DFT results

| crystal | symmetry | case | method | remark | result |
|---|---|---|---|---|---|
| K$_{2}$Au$_{2}$GeSe$_{4}$ (010) | Fddd, No. 70 | thickness t = 14.0 Å | r2SCAN | - | ionization energy 5.40 eV |
| Ti$_{2}$IrNiSi$_{2}$ (100) | Pmn2$_{1}$, No. 31 | thickness t = 3.7 Å | LDA | doubtful: it includes the strain energy of another functional's geometry | surface energy 2.62 J/m² |
| hexagonal pentatantalum trisilicide | - | substitutional Mo on the Ta site ($\mathrm{Mo_{Ta}}$) (8-fold site), 1 out of 20 | PET-OMat-S (machine-learned potential) | - | substitution energy 0.12 eV |
| NaSrPbLaTi$_{4}$O$_{12}$ | P$\bar{4}$2m, No. 111 | - | r2SCAN+rVV10 | - | formation energy -3.21 eV per atom |